Relaxed structures from a DFT study of Ni(Me-amd)2 adsorbed on Ni-terminated δ-Ni2Si(100) (axes b < a < c) precovered with 6.4 CH3 per nm²

They can include metastable forms and reference structures, such as a clean host or a free molecule. Learned potentials proposed many of the starting structures, and made any amorphous part.

A slab (C18H48N4Ni73Si36), relaxed in rev-vdW-DF2 with the first 48 atoms held:
179
Lattice="13.1821 0 0 -5.6624 11.904 0 0 0 25" pbc="T T F"
Ni -0.02 1.707 6
Ni 10.021 3.691 6
Ni 6.881 5.675 6
Ni 3.74 7.659 6
Ni 0.599 9.643 6
Ni -2.542 11.627 6
Ni 4.464 1.849 6.646
Ni 1.323 3.833 6.646
Ni -1.818 5.817 6.646
Ni 8.223 7.801 6.646
Ni 5.083 9.785 6.646
Ni 1.942 11.769 6.646
Si 8.826 1.8 6.872
Si 5.686 3.784 6.872
Si 2.545 5.768 6.872
Si -0.596 7.752 6.872
Si -3.737 9.736 6.872
Si 6.305 11.72 6.872
Si 2.235 1.8 7.232
Si -0.905 3.784 7.232
Si 9.136 5.768 7.232
Si 5.995 7.752 7.232
Si 2.854 9.736 7.232
Si -0.286 11.72 7.232
Ni 11.055 1.849 7.459
Ni 7.914 3.833 7.459
Ni 4.773 5.817 7.459
Ni 1.632 7.801 7.459
Ni -1.508 9.785 7.459
Ni -4.649 11.769 7.459
Ni 6.571 1.707 8.104
Ni 3.43 3.691 8.104
Ni 0.289 5.675 8.104
Ni -2.851 7.659 8.104
Ni 7.19 9.643 8.104
Ni 4.049 11.627 8.104
Ni 3.47 0.277 8.508
Ni 0.33 2.261 8.508
Ni 10.371 4.245 8.508
Ni 7.23 6.229 8.508
Ni 4.09 8.213 8.508
Ni 0.949 10.197 8.508
Ni 12.169 0.135 9.154
Ni 9.028 2.119 9.154
Ni 5.887 4.103 9.154
Ni 2.747 6.087 9.154
Ni -0.394 8.071 9.154
Ni -3.535 10.055 9.154
Si 7.802 0.167 9.301
Si 4.658 2.151 9.271
Si 1.496 4.157 9.295
Si 8.424 8.114 9.278
Si -1.616 6.127 9.361
Si 5.269 10.108 9.357
Si 8.134 4.158 9.703
Si 4.992 6.116 9.737
Si 1.193 0.151 9.751
Si 11.217 2.144 9.804
Si 1.84 8.094 9.777
Si -1.314 10.074 9.788
Ni 5.561 0.12 9.928
Ni 2.42 2.114 9.855
Ni 6.186 8.057 9.901
Ni -0.738 4.066 9.964
Ni 9.334 6.078 9.952
Ni 3.028 10.036 9.97
Ni 0.624 6.222 10.543
Ni 10.033 0.225 10.585
Ni 6.984 2.265 10.572
Ni 3.751 4.244 10.592
Ni -2.503 8.167 10.577
Ni 7.498 10.199 10.569
Ni 0.037 1.709 10.973
Ni -2.562 11.687 10.986
Ni 9.96 3.75 11.097
Ni 6.949 5.628 11.114
Ni 3.805 7.545 11.089
Ni 0.665 9.672 11.052
Ni 4.417 1.85 11.506
Ni 1.302 3.832 11.52
Ni 8.224 7.79 11.478
Ni -1.839 5.801 11.608
Ni 4.97 9.715 11.582
Ni 1.933 11.838 11.552
Si 5.709 3.767 11.76
Si 2.543 5.692 12.04
Si -3.832 9.692 12.042
Si 2.189 1.764 12.138
Si 8.8 1.796 12.083
Si -0.627 7.711 12.109
Si 6.229 11.559 12.149
Ni 11.061 1.784 12.212
Si 5.971 7.674 12.187
Ni -1.56 9.776 12.22
Si -0.85 3.809 12.325
Si 9.143 5.794 12.322
Si -0.276 11.762 12.253
Ni 1.647 7.745 12.38
Si 2.758 9.79 12.353
Ni -4.689 11.737 12.458
Ni 4.779 5.711 12.663
Ni 7.967 3.818 12.77
Ni 6.506 1.797 12.938
Ni 7.101 9.518 12.943
Ni 3.319 3.595 12.993
Ni 0.264 5.717 12.954
Ni -2.825 7.779 13.073
Ni 4.082 11.677 13.089
C -0.96 2.68 13.892
Ni 5.687 3.854 13.931
C -0.991 11.109 13.916
H 11.416 1.925 14.041
H -0.009 2.148 13.951
H -1.683 10.225 13.966
H 7.864 6.156 14.245
C 8.905 6.498 14.175
C 2.535 10.408 14.241
H 4.035 0.02 14.269
C 2.145 7.426 14.304
H 1.48 10.109 14.289
H 8.833 7.588 14.364
H 3.184 7.77 14.399
C -4.273 11.871 14.403
H 10.272 4.193 14.499
H 2.538 11.481 14.508
H 2.212 0.658 14.624
H -0.191 10.892 14.634
H -1.075 3.357 14.743
N 8.388 3.361 14.686
N 4.835 5.417 14.736
H 2.088 6.396 14.673
H 6.219 6.976 14.725
C -0.311 5.601 14.812
H -4.006 10.877 14.786
C 10.529 0.067 14.892
H 0.489 0.319 14.926
N 6.36 2.275 14.885
N 3.083 3.9 14.884
H 1.461 8.048 14.9
C -2.088 8.268 14.867
H -1.034 8.564 14.928
C 6.833 9.379 14.872
H 11.587 0.332 14.986
H 1.403 2.682 15.031
H -1.379 5.403 14.958
H 9.503 6.035 14.958
H 3.112 9.831 14.971
H 5.787 9.159 15.125
H 4.428 1.609 15.264
C 9.67 3.713 15.272
H 0.28 4.802 15.275
H -0.067 6.563 15.279
H 7.484 8.613 15.321
H -2.718 9.07 15.286
H 7.103 10.36 15.28
H 9.913 0.847 15.369
C 7.561 2.656 15.432
C 5.606 6.44 15.449
H 4.712 11.02 15.417
C 3.872 4.775 15.482
H -2.226 7.359 15.467
H 10.219 2.83 15.63
C 2.119 3.164 15.695
C 5.378 1.687 15.8
H 4.943 7.18 15.926
H 5.669 0.682 16.147
H 9.559 4.412 16.119
H 6.277 6.014 16.218
H 2.607 2.374 16.293
H 1.558 3.814 16.384
H 5.212 2.328 16.684
C 7.858 2.264 16.854
H 7.635 1.2 17.015
C 3.751 5.09 16.951
H 8.899 2.443 17.135
H 3.18 6.024 17.09
H 4.736 5.241 17.41
H 7.218 2.834 17.548
H 3.237 4.294 17.498
